DFT results

1. LiTlSe2 (#164): HSEsol average volume per atom 21.8 Å3/atom